First-principles data

| compound | case | method | remark | result |
|---|---|---|---|---|
| amorphous 2:1:3 indium-gallium-zinc oxide | O atom (bonded to 3 In and 1 Zn; 3.12 Å from the defect) at interstitial H (charge +1; as a hydroxyl; nearest metals In at 2.4 Å, Zn at 2.4 Å, Zn at 2.5 Å, Zn at 2.6 Å and Zn at 2.7 Å) | HSE06 on r2SCAN geometries | such values missed their lab check; a learned potential made the glass | ¹⁷O quadrupole coupling C_Q (eQV_zz/h) 2.11 MHz |
| Mo(C6H6)2 adsorbed on Mo/Si-terminated tetragonal MoSi2(110) | - | optB88-vdW//rev-vdW-DF2 | the same calculation in rev-vdW-DF2 missed its lab check | adsorption energy (negative values indicate binding) -0.99 eV; formation energy w.r.t. Mo(s) + CH4(g) + H2(g) 13.14 eV |